First-principles data

* isolated neutral Cu–Pt atom pair, lowest electronic state found, relative to the separate atoms: scalar-relativistic LDA (remark: not checked against measurements) interaction energy at a separation of 0.35 Å 7903.9 eV, interaction energy at a separation of 0.4 Å 5361.4 eV, interaction energy at a separation of 0.45 Å 3767.0 eV, interaction energy at a separation of 0.5 Å 2708.6 eV, interaction energy at a separation of 0.6 Å 1426.5 eV, interaction energy at a separation of 0.7 Å 774.5 eV
* an O vacancy near the interface of amorphous Al2O3 on amorphous SiO2, 2.1 Å into the amorphous Al2O3 from interface 2, at a site bonded to 3 Al: r²SCAN (remark: one site in one model; includes a wider rearrangement of the stack; the same calculation in HSE06 missed its lab check) U_eff (q = 0) 2.52 eV
* gas-phase dissociative electron attachment e⁻ + SnF4(NCMe) → SnF3(NCMe)⁻ (as loosely held pieces) + F, NCMe: acetonitrile: B2GP-PLYP-D3(BJ)//ωB97X-D3(BJ) (remark: not checked against measurements) Eth (thermochemical, 0 K) 0.43 eV
* *Al(CH3)2 + *IrCl(CO)3 → *Al(CH3)2Cl + *Ir(CO)3 on the mixed Al/Ir-terminated IrAl(110) surface: optB88-vdW//rev-vdW-DF2 (remark: this method puts whole depositions too far uphill) ΔE_rxn (species adsorbed separately) -0.96 eV
* gaseous W(C2Me2)(CO)4, name: (2-butyne)tetracarbonyltungsten: B2GP-PLYP-D3(BJ)//ωB97X-D3(BJ) (remark: not checked against measurements) IE_v 7.62 eV, adiabatic ionization energy 7.44 eV, vertical EA 0.42 eV, adiabatic EA 0.86 eV, vertical detachment energy of the anion 1.85 eV
* cubic Cu [Fm-3m], Ni solute–vacancy exchange jump into a neighboring Cu site, 2.53 Å jump with fractional vector 0, 0.5, 0.5: LAK + a wind-force scattering model (remark: the same calculation in r2SCAN missed its lab check) wind effective charge–resistivity product K for current along the hop direction (negative if the atom is pushed with the electrons) -172 μΩ-cm
* the gas-phase dissociative ionization e⁻ + InH3(py) → InH2(py)⁺ + H + 2 e⁻, py: pyridine: PBE0-D3(BJ)//ωB97X-D3(BJ) (remark: not checked against measurements) Eth (thermochemical, 0 K) 8.21 eV
* native copper oxide modeled as Cu2O(100) with 5.6 bridging OH nm⁻², reaction Ru(tmm)(CO)3 → Ru(tmm)(CO)2* + CO (Ru(tmm)(CO)3 = tricarbonyl(trimethylenemethane)ruthenium) at a full inhibitor layer of bis(dimethylamino)dimethylsilane (bound by SiMe2(NMe2)2 + H* → SiC4H12N* + C2H7N; 1.4 per nm²), 1.43 nm² cell, gas at 10 Pa: transition-state theory on r2SCAN+rVV10 (remark: not checked against measurements; with estimated vibrations) base-10 logarithm of the per-site net rate in s⁻¹ at 150 °C, assuming no competing reactions -13.0, base-10 logarithm of the per-site net rate in s⁻¹ at 250 °C, assuming no competing reactions -10.8, base-10 logarithm of the per-site net rate in s⁻¹ at 350 °C, assuming no competing reactions -9.2
* aluminum interstitial in amorphous ZrSiO4, charge +1, mean over cells: DD-PBE0 on r2SCAN geometries (remark: not checked against measurements; a learned potential made the glass; charge or spin leaves the guest in some cells; an electronic state is unsure) Em for migration 10 Å away from the lowest-energy site 3.70 eV
* the reaction CH3OH* + F* → CH3O* + HF* on Mo(110): RPBE//rev-vdW-DF2 (remark: a lower minimum lies just before the saddle) activation barrier with respect to the separately adsorbed reactants 0.52 eV
* hexagonal MgB2: r2SCAN with spin–orbit coupling (remark: not checked against measurements) combined area of the spin-up and spin-down Fermi surfaces 33.0 Å⁻², mean Fermi velocity vF 9.59 ×10⁵ m/s, density of states at the Fermi level 0.218 states/(eV atom)
* homogeneous gas reaction in which TaBr5 and SiCl4 swap ligands to yield TaBr4Cl and SiBrCl3: transition-state theory with Eckart tunneling on PW6B95-D3(BJ)//ωB97X-D3(BJ) (remark: not checked against measurements) log10(k∞/cm³ molecule⁻¹ s⁻¹) at 100 °C -27.0, log10(k∞/cm³ molecule⁻¹ s⁻¹) at 200 °C -24.5, log10(k∞/cm³ molecule⁻¹ s⁻¹) at 300 °C -22.9, log10(k∞/cm³ molecule⁻¹ s⁻¹) at 400 °C -21.7
* the gas-phase dissociative electron attachment e⁻ + GaCl3(py) → GaCl2(py) + Cl⁻, py: pyridine: PBE0-D3(BJ)//ωB97X-D3(BJ) (remark: not checked against measurements) Eth (thermochemical, 0 K) 0.91 eV
* zinc-doped ZrO2, monoclinic P21/c polymorph, 9.38% cation-site substitution, 4.69% of O sites vacant as compensation, stress-free, one quasi-random Zr29Zn3O61 cell: r²SCAN mean static dielectric constant at fixed strain 19.8, smallest principal value of εr^S (static) 17.3, intermediate principal static dielectric constant at constant strain 20.9, ε_max^S (static, largest principal value) 21.3
* C-doped InP (F-43m, 6.1×10²⁰ cm⁻³, 3.12% of P sites substituted), periodic array of neutral dopants, at the undoped r2SCAN+rVV10 lattice, no spin-orbit coupling: r²SCAN (remark: the same calculation in HSE06 missed its lab check) increase in the optical absorption threshold energy 0.207 eV, free-hole optical mass m_opt 0.525 m₀, unscreened plasma frequency 1.27 eV
* hexagonal C1 W1 [P-6m2], freestanding 0.71-nm-thick (0001)-oriented thin film, 5 atomic layers, both faces W-terminated, 300 K, current along [11-20]: PBEsol on rescaled r2SCAN geometries (remark: not checked against measurements) width-normalized ballistic conductance 5.76 G₀/nm, ballistic electrical conductance divided by cross-section area 0.632 ×10¹⁵ S/m², bulk-normalized ballistic conductance per area 2.08, (σ/τ)/(σ/τ)_bulk at equal constant τ 1.99
* bare ruthenium(0001), reaction Ru(EtCp)2 → C14H17Ru* + H* (by C-H scission; Ru(EtCp)2 = bis(ethylcyclopentadienyl)ruthenium) at a full inhibitor layer of C6H6 (bound by C6H6 → C6H6*; 2.5 per nm²), less one molecule per cell,, 1.57 nm² cell: optB88-vdW//r2SCAN+rVV10 (remark: not checked against measurements; the inhibitors move aside, over an unknown barrier) apparent activation energy relative to the separated reactants 0.07 eV, transition-state energy relative to the adsorbed state 1.08 eV, inhibitor-induced shift in transition-state energy (inhibited minus uninhibited surface, each at its best site) 1.74 eV, reaction energy with the products still adsorbed, referenced to the separated reactants -1.27 eV
* I2 adsorbed on the Si-terminated (112) surface of tetragonal WSi2: detailed balance with unit sticking on r2SCAN+rVV10//rev-vdW-DF2 (remark: the same calculation in rev-vdW-DF2 missed its lab check on binding energies; some starts fell apart, so it may be short-lived) common logarithm of the desorption rate coefficient k_des in s⁻¹ at 200 °C 1.3, common logarithm of the desorption rate coefficient k_des in s⁻¹ at 300 °C 3.7, common logarithm of the desorption rate coefficient k_des in s⁻¹ at 400 °C 5.4
* Cu(111) (bare) versus SiOCH, represented by methylated amorphous SiO2 with 2.8 Si–CH3 and 1.4 OH per nm², initial uptake of HfI4 with no inhibitor, precursor at 10 Pa: transition-state theory on optB88-vdW//r2SCAN+rVV10 (no better than guessing on published processes) (remark: r2SCAN+rVV10 missed its lab check on sticking probabilities; first steps on ideal surfaces, not a film's selectivity; one patch of a glass that a learned potential made; the slab may have a lower form; this approach missed its lab check on selectivity; uptake on Cu(111) may be too high) orders of magnitude by which uptake on Cu(111) is faster than on SiOCH at 150 °C 0.0, orders of magnitude by which uptake on Cu(111) is faster than on SiOCH at 250 °C 0.1, orders of magnitude by which uptake on Cu(111) is faster than on SiOCH at 350 °C -0.1
* reaction of the GeO2 model cluster Ge(OH)3-OGe(OH)3 with two molecules of HF in water that breaks the Ge–O bond, 3 further explicit waters, etchant at 1 mol/L, its parts already together, associative path: ωB97M-V/SMD//B3LYP-D4 (remark: this method missed its lab check) Gibbs energy of activation at 25 °C taken as the largest increase from the reactants or any preceding minimum 35.3 kJ mol⁻¹, log10 of the Eyring rate constant per bond (s⁻¹) at 25 °C and 1 M preassociated etchant 6.6
* [Cu(H2O)6]²⁺ + C4H4O5²⁻ = [Cu(C4H4O5)(H2O)5] + H2O (aqueous), ligand, in any protonation state: L-malate: PBE0-D3(BJ)/SMD//B3LYP-D4 with 12 explicit outer waters (remark: the same calculation in ωB97M-V/SMD missed its lab check; the method's mean absolute error on like measurements is 2.2 log units) common logarithm of the equilibrium binding constant at 25 °C 8.6
* tetragonal Ca1 Ga4 [I4/mmm], r2SCAN structure: HSE ballistic conductance per unit area across the (001) plane 0.191 ×10¹⁵ S/m², ballistic conductance per unit area across the (100) plane 0.425 ×10¹⁵ S/m², ballistic conductance per unit area across the (110) plane 0.410 ×10¹⁵ S/m², ballistic conductance per unit area across the (101) plane 0.399 ×10¹⁵ S/m², ballistic conductance per unit area across the (111) plane 0.397 ×10¹⁵ S/m²
* wurtzite ZnS with Cd on 25% of the cation sites, stress-free, one quasi-random Zn36Cd12S48 cell, single domain: DFT-LDA (remark: not checked against measurements) piezoelectric charge coefficient (d33) 3.4 pm/V, piezoelectric charge coefficient (d31) -2.0 pm/V, piezoelectric charge coefficient (d15) -5.3 pm/V, thin-film piezoelectric coefficient d33,f along c, substrate-clamped 1.92 pm/V
* *Al(CH3)Cl2 → *Al(CH3)Cl + *Cl on theta-CuAl2(001) (Al-terminated): rev-vdW-DF2 (remark: this method puts whole depositions too far uphill) ΔE_rxn (species adsorbed separately) 0.10 eV